We ran HSE06 ΔSCF on r2SCAN+rVV10 geometries on a C atom (bonded to 3 H and C) of intact adsorbed EtOH on bare 4H-SiC(11-20) (at a coverage of 0.93/nm²) (remark: not checked against measurements; at best metastable, as a reacted form is lower) and found that its core-level C 1s binding-energy shift (relative to C bonded to 3 H and C in gaseous EtOH) is 0.19 eV. When the reaction W(CO)6 → W(CO)5* + CO (neutral ligand's displacement) on hydroxylated monoclinic HfO2(-111), with 2.3 terminal OH and 2.3 bridging OH per nm² (1.31 nm² cell) is calculated with r2SCAN+rVV10 (remark: not checked against measurements; a more strongly bound state lies off this path), the adsorption energy before reaction (negative if bound) is -0.95 eV. We ran r2SCAN + Landauer transport on the hcp-Ru Σ7 (0001) twist GB with F at the boundary (substitutional (Ru replaced), solute loading 2.26 atoms per nm²) (remark: this method missed its lab check on pure metals' clean boundaries; the solute changed the boundary's structure; may not be converged) and found that its specific resistance added to the clean boundary's is 0.059 fΩ m², its specific resistance is 0.686 fΩ m², its mean electron reflection probability is 53.6 % and its Landauer conductance per area is 0.7817 ×10¹⁵ S/m². When Fe on Zr's site in monoclinic ZrO2 (P21/c) (charge -1, 5 unpaired electrons, no free-carrier scattering, 1e20 defects/cm³, averaged over directions) is calculated with PBEsol (partly with r2SCAN force constants) + T-matrix and Boltzmann transport (remark: the same calculation in r2SCAN missed its lab check on dopants that give free carriers; the defect's scattering is probably a little low; leaves out scattering by the defect's spin or reorientation; the host's anharmonic force constants fit less well than usual), the lattice thermal conductivity at 300 K (with only the defect's force-constant change) is 8.86 W/(m K). When calcium-site lead (PbCa) in calcium difluoride (Fm-3m) is calculated with DD-RSH-CAM, the distance from the Pb atom to its nearest neighbour, F (charge -3) is 2.50 Å, the displacement of the Pb atom from the lattice site (charge -3) is 0.72 Å, the distance from the Pb atom to its nearest neighbour, F (charge -4) is 3.05 Å and the displacement of the Pb atom from the lattice site (charge -4) is 0.75 Å. We ran ωB97M-V//r2SCAN+rVV10 on the reaction O-H* + (O)2Ti(NMe2)2* → (O)3Ti(NMe2)* + HNMe2 (later ligand exchange; following O-H* + Ti(NMe2)4 → O-Ti(NMe2)3* + HNMe2 and then O-H* + O-Ti(NMe2)3* → (O)2Ti(NMe2)2* + HNMe2; the grafted Ti is bonded to two O of the surface) on hydroxylated anatase TiO2(001) with 4.7 terminal OH/nm² (1.28 nm² surface cell) (remark: r2SCAN+rVV10 missed its lab check on barriers; a lower path may exist; other bonds change too; the proton has already passed before the step; the starting fragment isn't quite the equation's) and found that its reverse barrier (from the adsorbed products) is 1.36 eV and its overall barrier (largest rise from any state to a later one, desorption included) is 1.41 eV. When an O atom (bonded to 3 In; 3.43 Å from the defect) at an O vacancy holding two H (charge 0; as two H on metals; the missing O was bonded to 3 In and 1 Ga; nearest metals In at 2.1 Å, Ga at 2.2 Å, In at 2.3 Å, In at 2.4 Å and In at 3.3 Å) in amorphous In-Ga oxide (In:Ga = 3:1) is calculated with LAK on r2SCAN geometries (remark: such values missed their lab check; a learned potential made the glass), the quadrupole coupling C_Q of ¹⁷O is 3.66 MHz. When fluorinated MgO(111) with 13.1 bridging F per nm² and 6.6 adsorbed HF per nm² (0.92 nm² surface cell) is calculated with r2SCAN+rVV10 (remark: a rebuilt layer, which a real surface needn't reach; from a provisional projection), the mean ICOHP of the intact back bonds to Mg before the modification (surface O bonded to 1 H of the added atoms) is -1.36 eV and the mean ICOHP of the intact back bonds to Mg after the modification (surface O bonded to 1 H of the added atoms) is -1.21 eV.